Computed values

We ran r²SCAN on U4PdPt3Au16 in No. 215 and found that its N(E) within ~0.4 eV of E_F is 0.720 states/eV per atom, its spin polarization near the Fermi level is 39.45 % and its highest spin magnetic moment among all atomic sites is 2.537 Bohr magnetons.
When a neutral Cd vacancy in CdZn3Se2Te2 in Pmm2 (32-atom cell, from the pure elements) is calculated with SevenNet-0 (machine-learned potential), the formation energy E_f is 1.61 eV.
When a (001)-oriented ScRu4Sn6 surface in No. 121 (4.9 Å film) is calculated with r²SCAN, the average nearest-neighbour interatomic distance is 2.765 angstrom, the geometric slab thickness excluding atomic radii is 3.699 angstrom and the smallest interatomic separation is 2.695 angstrom.
When a sheet of Hf2TiSe6 in No. 162 (4 layers) is calculated with rVV10, the cleavage energy E_cl is 0.42 J m⁻².